According to PBE, a (101)-oriented surface of Ta2Co intermetallic (I4/mcm) (3.9 Å film) has an average nearest-neighbor distance ⟨dNN⟩ of 2.389 Å, a slab thickness between the outermost nuclei of 2.085 Å and a shortest nearest-neighbor distance of 2.344 Å.